First-principles data

Q: What does HSE06+D3 give for monoclinic Cu₂CdSnTeSe₃ (Cm)?
A: The formation enthalpy is -0.39 eV atom⁻¹.

Q: What does DFT (r2SCAN) give for cubic Tb₄AgGa₁₂ (Im3̄m)?
A: The formation enthalpy is -0.56 eV atom⁻¹.

Task: estimate the r2SCAN+rVV10 result for TlSrCl3 (Pnma).
Answer: formation enthalpy -2.20 eV atom⁻¹

Q: What does rev-vdW-DF2 give for monoclinic Zr₈Mo₁₅O₆₀(SeO₄) (Cm)?
A: The formation enthalpy is -2.40 eV atom⁻¹.

Task: estimate the hybrid DFT (HSE06) result for orthorhombic Cd₂SnO₄ (Pbam).
Answer: formation enthalpy -1.35 eV atom⁻¹

Task: estimate the HSEsol result for rhombohedral Y₃SbO₆ (R3).
Answer: formation enthalpy -3.06 eV atom⁻¹

Task: estimate the r2SCAN+rVV10 result for NdMg5Sb4 (P-3m1).
Answer: formation enthalpy -0.65 eV atom⁻¹

Q: What does DFT (r2SCAN) give for rhombohedral Sr₂CuSi (R3m)?
A: The formation enthalpy is -0.35 eV atom⁻¹.

Q: What does r2SCAN+rVV10 give for CrBr3 (C2/m)?
A: The formation enthalpy is -1.08 eV atom⁻¹.
When CrBr3 (R-3) is measured, the formation enthalpy is -432.6 kJ/mol (298.15 K).

Q: What does DFT (r2SCAN) give for orthorhombic Y₃Ni₄As₄ (Immm)?
A: The formation enthalpy is -1.03 eV atom⁻¹.

Task: estimate the DFT (r2SCAN) result for cubic Y₄RhAg (F4̄3m).
Answer: formation enthalpy -0.45 eV atom⁻¹

Task: estimate the r2SCAN+U result for monoclinic MgNi₇Al₁₆O₃₂ (Cm).
Answer: formation enthalpy -2.81 eV atom⁻¹

Task: estimate the HSEsol result for monoclinic YTa₃N₆ (P2₁/m).
Answer: formation enthalpy -1.36 eV atom⁻¹

Q: What does r2SCAN+rVV10 give for Ag2HgSiSe4 (I-42m)?
A: The formation enthalpy is -0.29 eV atom⁻¹.

Task: estimate the DFT (r2SCAN) result for orthorhombic Sr₂CaAlO₄F (Ima2).
Answer: formation enthalpy -3.39 eV atom⁻¹

Task: estimate the DFT (r2SCAN) result for Zr2Zn3Al (Pmm2).
Answer: formation enthalpy -0.43 eV atom⁻¹

Task: estimate the DFT (r2SCAN) result for tetragonal W₆₄O (I4̄m2) (NSP calculation).
Answer: formation enthalpy 0.01 eV atom⁻¹

Task: estimate the r2SCAN+rVV10 result for tetragonal AuGaTe₂ (I4̄2d) (NSP calculation).
Answer: formation enthalpy -0.22 eV atom⁻¹

Q: What does DFT (r2SCAN) give for orthorhombic NdNiGe (Pnma)?
A: The formation enthalpy is -0.72 eV atom⁻¹.

Q: What does r2SCAN+U give for monoclinic KMo(PO₄)₂ (C2/m)?
A: The formation enthalpy is -2.35 eV atom⁻¹.

Task: estimate the DFT (r2SCAN) result for rhombohedral Y₂Ir₃Al (R3̄m).
Answer: formation enthalpy -0.98 eV atom⁻¹

Task: estimate the r2SCAN+rVV10 result for tetragonal SmCr₄Al₈ (I4/mmm).
Answer: formation enthalpy -0.30 eV atom⁻¹

Q: What does DFT (r2SCAN) give for trigonal SrPt₆B₄ (P3̄m1)?
A: The formation enthalpy is -0.49 eV atom⁻¹.

Task: estimate the DFT (r2SCAN) result for Ti3Cu4Ga4 (Immm).
Answer: formation enthalpy -0.33 eV atom⁻¹

Task: estimate the DFT (r2SCAN) result for CuGeAs2 (I-42d).
Answer: formation enthalpy -0.02 eV atom⁻¹

Q: What does HSEsol give for monoclinic Ga₁₆WTe₈Se₃₁ (Cm)?
A: The formation enthalpy is -0.43 eV atom⁻¹.

Q: What does DFT (r2SCAN) give for orthorhombic ScRhSi (Pnma)?
A: The formation enthalpy is -1.17 eV atom⁻¹.

Task: estimate the r2SCAN+rVV10 result for hexagonal ZnMoN₂ (P6₃mc).
Answer: formation enthalpy -0.49 eV atom⁻¹

Task: estimate the DFT (r2SCAN) result for rhombohedral Sc₄PdPt₂ (R3̄m).
Answer: formation enthalpy -1.09 eV atom⁻¹

Task: estimate the DFT (r2SCAN) result for spinel LiTi2O4 (Fd-3m).
Answer: formation enthalpy -3.10 eV atom⁻¹

Task: estimate the DFT (PBEsol) result for skutterudite LaRu₄Sb₁₂.
Answer: formation enthalpy -0.37 eV atom⁻¹

Q: What does DFT (r2SCAN) give for Ta2Mo2C3 (C2/m)?
A: The formation enthalpy is -0.41 eV atom⁻¹.